DFT results

## Zr4BSe3 (R3m)
DFT (r2SCAN) results
formation energy: -1.37 eV/atom

## Tl4SrI6 (P4/mnc)
r²SCAN+rVV10 results
formation energy: -1.04 eV/atom

## ZnNbF6 (Fm-3m)
DFT (r2SCAN) results
formation energy: -2.98 eV/atom

## SnSO4 (C2/c)
r²SCAN+rVV10 results
formation energy: -1.50 eV/atom
observed: SnSO4 (Pnma): formation enthalpy -887 kJ/mol (298.15 K)

## MgZnWN3 (Cc)
DFT (r2SCAN) results
formation energy: -0.55 eV/atom

## SrTeO3 (P1)
DFT (r2SCAN) results
formation energy: -2.06 eV/atom

## Mg6NiZn2 (P-62m), without spin polarization
DFT (r2SCAN) results
formation energy: -0.08 eV/atom

## CaCu2As2 (I4/mmm)
DFT (r2SCAN) results
formation energy: -0.56 eV/atom

## LiPt2Cu (Pmm2)
DFT (PBEsol) results
formation energy: -0.36 eV/atom

## Y2Cu2In (P4/mbm)
DFT (r2SCAN) results
formation energy: -0.43 eV/atom

## W3Mn3C (Fd-3m)
DFT (r2SCAN) results
formation energy: 0.01 eV/atom

## Rb2AuP (Cmcm)
r²SCAN+rVV10 results
formation energy: -0.56 eV/atom